optB86b-vdW gives ScZn₂Si [P4/mmm] an average DOS within approximately ±0.2 eV of the Fermi level of 0.274 states/eV per atom and an avg. Fermi velocity vF of 8.363 10⁵ m/s.
GGA-PBEsol gives Sn₂Ge₃Se₆ [C2] a formation enthalpy of -0.29 eV atom⁻¹.